crystal, case, method, remark, result
isolated h-BN monolayer, "one impact of a neutral 5 eV O atom, incident along the normal, on a line that passes 0.71 Å from B at the top and 0.73 Å from N at the top, slab at 0 K, at the moment of the greatest force on the projectile", r2SCAN+rVV10 on r2SCAN geometries, "not checked against measurements; one trajectory, not a mean", potential energy relative to the slab at rest and the projectile at infinity 1.81 eV
bare InAs(110), "F atom (bonded to In of the surface) of the adsorbed product of the step WF6 → WF5* + F*, coverage 0.64 per nm²", PBEsol ΔSCF on r2SCAN+rVV10 geometries, "its lab check passed, but had no case like this; the product may have lower forms", "F 1s core-level binding energy (CLBE, from the surface's pre-adsorption vacuum level, aligned to one measured peak) 687.31 eV"
Ga dangling bond back-bonded to three As atoms near the Al2O3/In0.5Ga0.5As(110) interface, "0.8 Å into the In0.5Ga0.5As from interface 2, the lower (110) face of In0.5Ga0.5As against Al2O3, total charge +1, reaction: Ga-H + H on an anion → bare Ga + H2", DFT (r2SCAN), one path at one site in one model; an end point may not be fully relaxed; the path dips below its start; only H's modes are counted; not checked against measurements, "change in forward barrier height due to zero-point energy, for hydrogen -0.149 eV; ΔE_ZPE‡ (forward, D) -0.106 eV; change in reverse barrier height due to zero-point energy, H case -0.026 eV; zero-point vibrational energy correction to the reverse activation barrier, deuterium isotope -0.018 eV; zero-point energy contribution to ΔE of reaction, with hydrogen -0.123 eV; difference in zero-point energy between products and reactants, with deuterium -0.087 eV"
gaseous Ir(MeCp)(CO), name: carbonyl(methylcyclopentadienyl)iridium, G0W0@ωB97X-D3(BJ)//ωB97X-D3(BJ), not checked against measurements; a ground state's spin is unsure, "ionisation energy of occupied level 1, counted from the highest, degenerate levels grouped 7.1 eV; ionisation energy of occupied level 2, counted from the highest, degenerate levels grouped 7.2 eV; ionisation energy of occupied level 3, counted from the highest, degenerate levels grouped 7.9 eV; ionisation energy of occupied level 4, counted from the highest, degenerate levels grouped 8.3 eV; ionisation energy of occupied level 5, counted from the highest, degenerate levels grouped 8.6 eV; ionisation energy of occupied level 6, counted from the highest, degenerate levels grouped 8.9 eV"